Simulation summary

According to r2SCAN+rVV10, Sm (0001)/RbO (011) (remark: this method failed a lab check: work of separation) has a work of separation (WoS) of 0.27 J/m2.